Crystal	Space group	System	Functional	Remark	Result
half-Heusler NiMnSb	F-43m, no. 216	(110) facet, 8.3-Å-thick slab	PBEsol	doubtful: the average over energy may be far from the value at the Fermi level itself, and can even change the other way	degree of spin polarisation around E$_F$ 64.81 %
Mn$_2$FeNi	P4/mmm, no. 123	(110) facet, 4.0-Å-thick slab	PBEsol	doubtful	degree of spin polarisation around E$_F$ -25.11 %
CoCu	P-6m2	(11-20) surface, 8.6 Å film	PBEsol	doubtful	degree of spin polarisation around E$_F$ -60.69 %
CoNi$_3$O$_4$	Cmmm, no. 65	Ga-on-Co substitution, on 1 of 4 sublattice sites	PBE	-	degree of spin polarisation around E$_F$ -59.15 %; maximum site-projected spin moment 2.501 Bohr magnetons
B2 CoTi	Pm-3m	Zn substituting for Ti, 1 in 16	PBE	-	degree of spin polarisation around E$_F$ 27.18 %
FeCoNi	Imm2, no. 44	neutral vacant Fe site, simulation box of 27 atoms	LDA	-	degree of spin polarisation around E$_F$ -29.57 %; maximum site-projected spin moment 2.482 Bohr magnetons
Fe	-	slab cut parallel to the (001) plane, approximately 8 Å thick, with Co on the outermost Fe sites	PBEsol	-	degree of spin polarisation around E$_F$ -57.63 %; maximum site-projected spin moment 2.406 Bohr magnetons
L10 NiFe	P4/mmm	(110) surface, 7.1 Å film	PBEsol	doubtful	degree of spin polarisation around E$_F$ -71.27 %
Fe$_2$As	P4/nmm, no. 129	(001) facet, 11.6-Å-thick slab	PBEsol	-	degree of spin polarisation around E$_F$ -44.85 %; maximum site-projected spin moment 2.487 Bohr magnetons
TiAu2	-	(001) film, about 13 Å thick, with Hg for the outermost Au	r2SCAN	doubtful	degree of spin polarisation around E$_F$ -6.21 %
Fe$_2$CoNi	P4/mmm, no. 123	(110) facet, 8.2-Å-thick slab	LDA	doubtful	degree of spin polarisation around E$_F$ -62.06 %
Ge$_4$Si$_3$C	P3m1, no. 156	Mn-on-Si substitution (site 1 of 3), x_Mn = 16.7%	PBEsol	-	degree of spin polarisation around E$_F$ -12.03 %